## gallium monoarsenide (GaAs), tungsten at an interstitial site (W_{i}), charge +1, spin 1/2, about C3v symmetry, nucleus: W with 4 Ga at 2.57 to 2.74 Å and 6 As at 2.78 to 2.89 Å, part of the defect and with the most spin
DD-PBE0 on HSE06 geometries results
remark: transition-metal guests' couplings missed their lab check; the orbital term is left out, and may be large; the isotropic part lacks core polarization
axial hyperfine parameter b for ¹⁸³W (with A∥ = a + 2b): 17.1 MHz